First-principles data

| formula | system | functional | remark | BE(Hf 4f7/2) relative to E_vac of the surface prior to adsorption (single-line experimental calibration) [eV] |
|---|---|---|---|---|
| bare, unpassivated (001) surface of the monoclinic polymorph of HfO₂ | surface Hf atom (bonded to 5 O and H, and to C of the adsorbate; 0.8 Å below the adsorbate-free surface's top heavy atom) beside intact adsorbed GaMe3, areal coverage of 0.95 per square nanometer | HSE06 ΔSCF on r²SCAN+rVV10 geometries | its lab check passed, but had no case like this; the surface is metastable, as it has a lower form; its calibration, in a metal, may not carry over; less sure for a transition metal in a compound | 22.15 |